Calculated properties

[r²SCAN] tetragonal ZrAuAl2 (P4/mmm): shear elastic modulus = 69 GPa, Young's modulus (Y) = 176 GPa
[r²SCAN] monoclinic Ba2O(OH)2 (C2/m): shear elastic modulus = 23 GPa, Young's modulus (Y) = 61 GPa
[r2SCAN+rVV10] tetragonal CuHg2InS4 (I-4): shear elastic modulus = 19 GPa, Young's modulus (Y) = 52 GPa
[r2SCAN+rVV10] cubic Sc6Mg2O (Fm-3m): shear elastic modulus = 45 GPa, Young's modulus (Y) = 110 GPa
[r²SCAN] V10Ge3Si3 (Fmm2): shear elastic modulus = 123 GPa, Young's modulus (Y) = 293 GPa
[r²SCAN] Cu6TiVSe8 (F-43m): shear elastic modulus = 21 GPa, Young's modulus (Y) = 52 GPa
[r2SCAN+rVV10] rhombohedral NbHTe2 (R3m): shear elastic modulus = 29 GPa, Young's modulus (Y) = 70 GPa
[GGA-PBEsol] hexagonal Sc7CrB16 (P6/mmm): shear elastic modulus = 215 GPa, Young's modulus (Y) = 480 GPa
[r2SCAN+D4] orthorhombic La2Te5 (Cmcm): shear elastic modulus = 24 GPa, Young's modulus (Y) = 61 GPa
[r2SCAN+U] triclinic Sr8Y3Cu8BeNb4O32 (P1): shear elastic modulus = 64 GPa, Young's modulus (Y) = 165 GPa
[r²SCAN] orthorhombic InAlBiAs (I212121): shear elastic modulus = 27 GPa, Young's modulus (Y) = 68 GPa
[r²SCAN] monoclinic Sr3TlN (C2/m): shear elastic modulus = 11 GPa, Young's modulus (Y) = 29 GPa
[r2SCAN+U] orthorhombic LiCdVO4 (Cmcm): shear elastic modulus = 38 GPa, Young's modulus (Y) = 101 GPa
[r²SCAN] tetragonal TaNb4Ga3 (I4/mcm): shear elastic modulus = 90 GPa, Young's modulus (Y) = 230 GPa
[r²SCAN] hexagonal U2Ru12Si7 (P-6): shear elastic modulus = 92 GPa, Young's modulus (Y) = 242 GPa
[r²SCAN] NaLaNi (Cmcm): shear elastic modulus = 10 GPa, Young's modulus (Y) = 24 GPa